Calculated properties

- MgZn5GeO8 (Immm, No. 71): LDA (remark: doubtful: it includes the strain energy of another functional's geometry) energy of mixing ΔE_mix (reference states: Mg6GeO8 and Zn6GeO8, both in space group Fm-3m) -1.576 meV per atom